r2SCAN run on amorphous 1:1:4 indium-gallium-zinc oxide, Zn atom (bonded to 4 O; 2.35 Å from the defect) at interstitial H (charge -1; as a hydroxyl; nearest metals Zn at 2.3 Å, Zn at 2.5 Å, Zn at 2.5 Å, Zn at 2.6 Å and Ga at 2.9 Å) (remark: such values missed their lab check; a learned potential made the glass; it may ionize in a larger cell; metals trap two of the electrons, and in HSE06 such forms are almost never as stable as charge +1; includes a lasting rearrangement of the glass) finished: QCC C_Q for Zn-67 = -26.1 MHz, EFG asymmetry parameter η = 0.67
r2SCAN run on amorphous In-Ga-Zn oxide (In:Ga:Zn = 1:3:2), Zn atom (bonded to 5 O at 1.96 to 2.24 Å), defect-free, quenched sample 6 (remark: such values missed their lab check; a learned potential made the glass) finished: QCC C_Q for Zn-67 = -18.0 MHz, EFG asymmetry parameter η = 0.88
r2SCAN run on gallium zinc oxide (amorphous, 1 Ga per 2 Zn), Zn atom (bonded to 4 O at 1.90 to 2.09 Å), undefected host, quenched structure no. 7 (remark: such values missed their lab check; a learned potential made the glass) finished: QCC C_Q for Zn-67 = 36.6 MHz, EFG asymmetry parameter η = 0.17
HSE06 on r2SCAN geometries run on amorphous 1:4:1 indium-gallium-zinc oxide, Zn atom (bonded to 5 O at 1.99 to 2.08 Å), undefected host, quenched structure no. 5 (remark: such values missed their lab check; a learned potential made the glass) finished: QCC C_Q for Zn-67 = 18.9 MHz